## monoclinic hafnium(IV) oxide, pair made of a Ti atom occupying a Hf lattice site and the O self-interstitial, lowest-energy structure taken separately for each charge
DD-r²SCAN results
remark: not checked against measurements
Ω_rel at q = 0: -3.9 Å^3
rate of change of formation energy with (001) in-plane biaxial tensile strain at charge 0: 97 meV/%
strain derivative of the defect formation energy under uniaxial tension along [100], charge state 0: 66 meV/%

## moly disilicide (MoSi2) in I4/mmm, interstitial S
r²SCAN results
remark: a host atom left its site as it relaxed
point-defect relaxation volume from a 225-site supercell calculation: 20.0 Å^3
shortest defect–Si distance: 2.06 angstrom

## corundum (aluminum(III) oxide), missing O atom, lowest-energy structure taken separately for each charge
HSE results
remark: not checked against measurements
Ω_rel at q = 0: -1.1 Å^3
rate of change of formation energy with (001) in-plane biaxial tensile strain at charge 0: 28 meV/%
strain derivative of the defect formation energy for uniaxial stress along [100] (tensile strain positive), charge state 0, minimum over defect orientations: -7 meV/%
strain sensitivity of the defect formation energy under [100] uniaxial tensile stress, signed maximum over orientations (q = 0): 18 meV/%

## hexagonal close-packed elemental ruthenium, interstitial F, at the lowest point of the migration energy curve
RPBE results
remark: the same calculation in PBEsol missed its lab check
relaxation volume: 14.4 Å^3